Simulation summary

formula, space group, method, m_h* (harmonic average over directions) [mₑ]
KLaTiO4, I4mm, DFT-PBEsol, 2.032